Calculated properties

formula; space group; case; functional; remark; result; measured
Ga3NiY3Si2; P31m, #157; neutral Si monovacancy (VSi), 27-atom supercell, referenced to the pure elements; DFT-r2SCAN; -; formation energy 1.23 eV; -
Ga6PAs4Sb; Cm; neutral Ga interstitial, 36-atom cell, from the pure elements; DFT (LDA); doubtful: it includes the strain energy of another functional's geometry; formation energy 1.76 eV; -
Al2In2PSb3; Cm, #8; (010) surface plane, d_slab = 8.7 Å; DFT-HSE06; -; ionization energy 5.32 eV; -
Cu2SrO3; Cmmm, #65; Sc dopant on a Sr site (ScSr), substituted fraction x = 1/9; DFT-r2SCAN; -; density of states within about 0.4 eV of the Fermi level 0.312 states/eV per atom; -
CdI2; P-3m1, #164; -; mBEEF; -; mean electron effective mass 0.67 m_e; -
RhZrAs; F-43m, #216; neutral antisite Zr on the Rh sublattice (ZrRh), 24-atom supercell, referenced to the pure elements; AM05; doubtful: it includes the strain energy of another functional's geometry; formation energy 5.83 eV; -
Zn2HgS2Te; Imm2, #44; (100) surface plane, d_slab = 4.0 Å; DFT-PBEsol; -; theoretical smallest direct gap 2.045 eV; -
IrLaSbO; P4/nmm, #129; (101) surface plane, d_slab = 7.6 Å; DFT-PBEsol; -; work function 3.75 eV; -
Ca4Sr4SiGe3; I4mm, #107; -; SevenNet-l3i5 (machine-learned potential); -; formation energy -0.54 eV/atom; -
chalcopyrite GaAgSe2; -; Mo dopant on a Ga site (MoGa), substituted fraction x = 1/10; DFT-PBEsol; doubtful: the moment doesn't fit the electron count, so bands are partly filled on this k-mesh; "net spin moment of the cell 1.25 μB; largest spin moment on one atom 0.754 μB"; -
ZnSe; Cm, #8; Cd dopant on a Zn site (CdZn) (site 3 of 6), substituted fraction x = 1/18; DD-RSH-CAM; -; "theoretical widest gap near the Fermi level 2.784 eV; theoretical gap between filled and empty levels 2.784 eV"; undoped ZnSe (F-43m): band gap 2.71 eV (direct)
CaSr3S4; Cmmm, #65; -; DFT-r2SCAN; -; formation energy -2.45 eV/atom; -
TiMnF6; Fm-3m, #225; -; r2SCAN+rVV10; -; "theoretical widest gap near the Fermi level 1.658 eV; theoretical gap between filled and empty levels 1.658 eV"; -
AlAg2BaSe4; I222, #23; (001) surface plane, d_slab = 12.0 Å; r2SCAN+SOC; -; density of states within about 0.2 eV of the Fermi level 0.336 states/eV per atom; -
β-TaLi3O4; C2/c, #15; Co dopant on a Li site (CoLi) (site 3 of 3), substituted fraction x = 1/12; DFT-r2SCAN; -; substitution energy 3.45 eV; -
Al2In3Ti3; P-62m, #189; -; DFT-r2SCAN; -; formation energy -0.27 eV/atom; -